GdAgSi (10-10) (P-62m, hexagonal), 18.1 Å thick layer | MACE-MPA-0 (machine-learned potential) | surface energy σ 1.41 J m⁻²
SrP3 (C2/m, monoclinic), Sn_P center (site 2 of 4), 1 in every 24 substituted | LDA (remark: doubtful: it includes the strain energy of another functional's geometry) | ΔE_sub 0.72 eV
TaPt2Se5Te (Cm, monoclinic), S_Te center, 1 in every 6 substituted | r2SCAN+D3(BJ) | lattice parameter a 13.40 Å | length of lattice vector b 3.634 Å | c-axis length 8.567 Å | average bond length at the dopant site (3 nearest neighbors) 2.474 Å | relative change in mean atomic volume -0.678 %
RbAuC2 (P4/mmm) | PET-OMat-S (machine-learned potential) | ΔHf 0.10 eV per atom
Sr2Ag2PBi (11-20) (P3m1, trigonal), 6.9 Å thick layer | PBEsol | valence band maximum below the vacuum level 4.04 eV
Sr2In3 (Fdd2, orthorhombic) | PBEsol (remark: without LO-TO splitting) | maximum zone-center phonon frequency (no LO-TO splitting) 149 cm⁻¹
MoNi3 (P63/mmc, hexagonal), Co_Mo center, 1 in every 6 substituted | r2SCAN | ΔE_sub -0.15 eV
HgZn2Se3 (Cc, monoclinic) | PBEsol | bulk elastic modulus 60 GPa